crystal & space group & theory & volume per atom [Å^3/atom] \\
\hline
CsCl-type RuSi & Pm-3m & r2SCAN & 12 \\